[WC] NbZrV2Si4 (space group Pmm2, orthorhombic), 12 GPa: density of states N(E) averaged over approximately EF ± 0.2 eV = 0.669 states/eV per atom
[SCAN] TiWCo3Al3 (space group R-3m, rhombohedral): density of states N(E) averaged over approximately EF ± 0.2 eV = 0.538 states/eV per atom, spin polarization P close to the Fermi level = -23.88 %, largest single-site spin moment (m_max) = 1.654 μB